Calculated properties

orthorhombic ordered CdS0.5Se0.5 [Pmc21, no. 26], Pmc21 ordering, 67% unlike pairs by PET-MAD-S 1.6 (machine-learned potential) => ΔE relative to the Pm configuration -1.397 meV atom⁻¹
monoclinic Bi2Sb2Se3STe2 [Cm, no. 8] by PBE+D3(BJ) => ΔE relative to the Pm configuration -1.711 meV atom⁻¹